Calculated properties

We ran LAK on r2SCAN geometries on an O atom (neighbours In at 2.08 Å (which has 4 O), In at 2.18 Å (5 O), In at 2.28 Å (6 O), In at 2.33 Å (5 O); 2.65 Å from the defect) at an O vacancy (charge +2; the missing O was bonded to 3 In and 1 Ga; nearest metals In at 1.7 Å, Ga at 2.5 Å, In at 2.5 Å, In at 2.6 Å and Zn at 3.0 Å) in amorphous InGaZnO4 of low density (5.53 g/cm³) (remark: such values missed their lab check; a learned potential made the glass; includes a lasting rearrangement of the glass) and found that its ¹⁷O quadrupole coupling constant (C_Q) is -2.56 MHz and its asymmetry parameter η of the electric field gradient tensor is 0.58.